Calculated properties

Compound  Space group  System  Method  Electron affinity [eV]
GeSi5  P3m1  (11-20) surface, 7.8 Å film, hydrogen-capped  r2SCAN meta-GGA  3.41
ZnCdMg2O4  P4mm  (110) facet, 6.6 Å film  DFT (PBE)  3.77